{"compound": "titanium disilicide", "space_group": "Fddd, orthorhombic", "system": "randomly placed Ar atoms on Si sites, 6.2 per 100 lattice sites, or 9% of the Si sites, atoms at rest, averaged over directions", "method": "PBEsol + Kubo-Greenwood", "remark": "many defects may have changed form on relaxing", "residual resistivity [μΩ cm]": 141, "residual resistivity per defect concentration [μΩ cm per % of sites]": 23}